Crystal & System & Method & Remark & Result \\
\hline
NH2/NH-terminated amorphous Si3N4 (4.3 NH2/nm², 4.3 NH/nm²) & reaction N-H* + MoCl5 → N-MoCl4* + HCl at a full inhibitor layer of benzoic acid (bound by PhCOOH + NH2* → C7H5O2* + NH3; 4.3 per nm²), 1.16 nm² cell & rev-vdW-DF2//r2SCAN+rVV10 & not checked against measurements; its edge-sharing tetrahedra may be unusually reactive; one patch of a glass that a learned potential made; the by-product is still bonded; the slab has a lower form & reaction energy (from the separated reactants to an intermediate that still holds the by-product) 1.77 eV \\
the reaction cyclo[CH(SiI)CHCHCHCH]* → cyclo[CH(Si)CHCHCHCH]* + I* on Si-terminated MnP-type RhSi(011) (axes b < a < c) & - & optB88-vdW//rev-vdW-DF2 & not checked against measurements & reaction energy (each species adsorbed separately) 0.33 eV \\
surface reaction IrCl(CO)3(ads) + BH2(ads) → Ir(CO)3(ads) + BH2Cl(ads) on Ir(111) & - & RPBE//rev-vdW-DF2 & this method puts whole depositions too far uphill & reaction energy (each species adsorbed separately) -0.36 eV \\
the reaction Mo((CH3)3CN)2(NH2)* → Mo((CH3)3CNH)((CH3)3CN)(NH)* on Mo/N-terminated β-Mo2N(001) & - & RPBE//rev-vdW-DF2 & this method puts whole depositions too far uphill; the program warned about an electronic state & reaction energy (each species adsorbed separately) 0.03 eV \\
reaction step NiCl2* + Al(CH3CH(CH2)CH3)2* → NiCl* + Al(CH3CH(CH2)CH3)2Cl* on NiAl(110) with both Al and Ni in the terminating layer & - & RPBE//rev-vdW-DF2 & this method puts whole depositions too far uphill & reaction energy (each species adsorbed separately) 0.07 eV \\
CH3C* + O* → CH2C* + OH* step on the (111) surface of Pt & - & optB88-vdW//rev-vdW-DF2 & not checked against measurements & reaction energy (each species adsorbed separately) 0.43 eV \\
otherwise hydrogen-covered silicon (110) surface & reaction SiH2CH3* → SiH* + CH4(g) (elimination from an adsorbed fragment; the group's CH3 leaves with one of its own H atoms) at two bonded surface atoms (Ge-SiH2CH3 and Ge-H), 1.25 nm² cell & ωB97M-V//r2SCAN+rVV10 & not checked against measurements & reaction energy (to the separated products) 1.96 eV; reaction energy (to the adsorbed products, before desorption) 1.78 eV; desorption energy of the gaseous product 0.18 eV \\
surface step Mo(CH3NCH2)(ads) → Mo(ads) + CH3NCH2(ads) on tetragonal-phase MoSi2(112) with Si termination & - & r2SCAN+rVV10//rev-vdW-DF2 & this method puts whole depositions too far uphill & reaction energy (each species adsorbed separately) 0.86 eV \\
Cu2O(100) surface bearing 5.6 bridging OH groups per nm², representing the native oxide of copper & reaction O-H* + MoOCl4 → O-MoOCl3* + HCl, 1.43 nm² cell & HSE06-D3(BJ)//r2SCAN+rVV10 & not checked against measurements; its electronic state is in doubt & reaction energy (from the separated reactants to the adsorbed products) -2.09 eV; reaction energy (from the separated reactants to the separated products) -1.87 eV; desorption energy of the gaseous product 0.22 eV \\
(2×1)-reconstructed Si(100) carrying one Cl on every dimer atom & etch step (*Si)GeCl3 + Cl2(g) → *SiCl + GeCl4(g) (Cl2 breaking the last Ge-Si back bond; once the site has reacted with 2 Cl2; Ge in place of the reacting Si atom), 1.18 nm² cell & RPBE//r2SCAN+rVV10 & not checked against measurements; includes the strain of a crowded layer & reaction energy (from the separated reactants to the separated products) -4.61 eV \\
reaction Ru(tmm)* → Ru(CH2C(CH)CH2)* + H* on Ru(0001) precovered with 11.8 O per nm² & 1.02 nm² cell, tmm: trimethylenemethane & RPBE//rev-vdW-DF2 & this method puts whole depositions too far uphill & reaction energy (each species adsorbed separately) 1.43 eV \\
the reaction CO2* → CO* + O* on Al/Sc-terminated Al3Sc(111) & - & RPBE//rev-vdW-DF2 & not checked against measurements & reaction energy (each species adsorbed separately) -1.64 eV \\
the reaction CH3NHCH2* → CH3NHCH* + H* on Ni-terminated δ-Ni2Si(100) (axes b < a < c) & - & r2SCAN+rVV10//rev-vdW-DF2 & not checked against measurements & reaction energy (each species adsorbed separately) 0.31 eV \\
reaction SiF* + H* → HF* + Si* on Si-terminated C54-TiSi2(111) & - & optB88-vdW//rev-vdW-DF2 & not checked against measurements; the surface itself rearranges & reaction energy (each species adsorbed separately) 1.27 eV \\
α-cristobalite SiO2(101) with 4.9 Q3 silanols (single Si-OH) per nm² & reaction O-H* + BCl3 → O-BCl2* + HCl (first ligand exchange), 1.63 nm² cell & rev-vdW-DF2//r2SCAN+rVV10 & not checked against measurements; other bonds change too & reaction energy (from the separated reactants to the separated products) -0.58 eV; reaction energy (from the separated reactants to the adsorbed products, before desorption) -0.98 eV; desorption energy of the gaseous product 0.40 eV \\
CH2* → CH* + H* on Rh(211) & - & rev-vdW-DF2 & not checked against measurements & reaction energy (each species adsorbed separately) -0.55 eV \\